Relaxed structures from a DFT study of an NbOI2-type monolayer of NbOI2; at +4% strain along the metal-oxygen chain axis with the other axis held

They can include metastable forms, forms that only their symmetry keeps from distorting, and reference structures, such as a clean host or a free molecule. Many lattices were held, and may come from another functional.

A free-standing sheet (4 I, 2 Nb and 2 O atoms), relaxed in r2SCAN+rVV10:
8
Lattice="4.0496 0 0 0 7.5112 0 0 0 19" pbc="T T F"
I 0.052 0 7.206
I 0.052 3.756 7.639
O 2.101 1.557 9.5
Nb 3.887 1.555 9.5
Nb 0.266 5.956 9.5
O 2.051 5.954 9.5
I 0.052 3.756 11.361
I 0.052 0 11.794

A free-standing sheet (4 I, 2 Nb and 2 O atoms), relaxed in r2SCAN+rVV10 while held at one point of the path of reversal:
8
Lattice="4.0496 0 0 0 7.5112 0 0 0 19" pbc="T T F"
I 0.052 0 7.239
I 0.051 3.756 7.672
O 2.101 1.557 9.533
Nb 3.887 1.555 9.533
Nb 0.266 5.956 9.533
O 2.052 5.954 9.533
I 0.052 3.755 11.394
I 0.051 0 11.827

A free-standing sheet (4 I, 2 Nb and 2 O atoms), relaxed in r2SCAN:
8
Lattice="4.0721 0 0 0 7.55 0 0 0 19" pbc="T T F"
I 0.052 0 7.212
I 0.052 3.775 7.626
Nb 0.052 1.57 9.5
O 2.088 1.591 9.5
Nb 0.052 5.98 9.5
O 2.088 5.959 9.5
I 0.052 3.775 11.374
I 0.052 0 11.788

A free-standing sheet (4 I, 2 Nb and 2 O atoms), relaxed in r2SCAN:
8
Lattice="4.0721 0 0 0 7.55 0 0 0 19" pbc="T T F"
I 4.07 0 7.251
I 4.033 3.775 7.669
Nb 0.255 1.571 9.533
O 2.03 1.596 9.533
Nb 0.255 5.979 9.533
O 2.03 5.954 9.533
I 4.033 3.775 11.396
I 4.069 0 11.814

A free-standing sheet (4 I, 2 Nb and 2 O atoms), relaxed in r2SCAN:
8
Lattice="4.0721 0 0 0 7.55 0 0 0 19" pbc="T T F"
I 0.052 0 7.208
I 0.052 3.775 7.642
O 2.123 1.564 9.5
Nb 3.902 1.563 9.5
Nb 0.274 5.987 9.5
O 2.053 5.986 9.5
I 0.052 3.775 11.358
I 0.052 0 11.792

A free-standing sheet (4 I, 2 Nb and 2 O atoms), relaxed in r2SCAN while held at one point of the path of reversal:
8
Lattice="4.0721 0 0 0 7.55 0 0 0 19" pbc="T T F"
I 0.052 0 7.241
I 0.052 3.775 7.674
O 2.123 1.564 9.533
Nb 3.902 1.564 9.533
Nb 0.274 5.987 9.533
O 2.053 5.986 9.533
I 0.052 3.774 11.391
I 0.051 0 11.825

A free-standing sheet (4 I, 2 Nb and 2 O atoms), relaxed in PBEsol:
8
Lattice="4.0142 0 0 0 7.4664 0 0 0 19" pbc="T T F"
I 0.051 0 7.229
I 0.051 3.733 7.66
O 2.067 1.558 9.5
Nb 3.866 1.552 9.5
Nb 0.25 5.914 9.5
O 2.05 5.908 9.5
I 0.051 3.733 11.34
I 0.051 0 11.771

A free-standing sheet (4 I, 2 Nb and 2 O atoms), relaxed in PBEsol while held at one point of the path of reversal:
8
Lattice="4.0142 0 0 0 7.4664 0 0 0 19" pbc="T T F"
I 0.051 0 7.261
I 0.051 3.733 7.693
O 2.067 1.558 9.533
Nb 3.866 1.552 9.533
Nb 0.25 5.914 9.533
O 2.05 5.908 9.533
I 0.051 3.733 11.373
I 0.051 0 11.804

A free-standing sheet (4 I, 2 Nb and 2 O atoms), relaxed in LDA:
8
Lattice="3.9871 0 0 0 7.4022 0 0 0 19" pbc="T T F"
I 0.051 0 7.24
I 0.051 3.701 7.669
O 2.039 1.547 9.5
Nb 3.849 1.539 9.5
Nb 0.239 5.863 9.5
O 2.049 5.856 9.5
I 0.051 3.701 11.331
I 0.051 0 11.76

A free-standing sheet (4 I, 2 Nb and 2 O atoms), relaxed in LDA while held at one point of the path of reversal:
8
Lattice="3.9871 0 0 0 7.4022 0 0 0 19" pbc="T T F"
I 0.051 0 7.272
I 0.051 3.701 7.702
O 2.039 1.547 9.533
Nb 3.849 1.54 9.533
Nb 0.24 5.863 9.533
O 2.05 5.856 9.533
I 0.051 3.701 11.364
I 0.05 0 11.793
